DFT results

When ordered Mg0.75Zn0.25Se (No. 8) is calculated with HSEsol, the formation enthalpy is -1.26 eV per atom.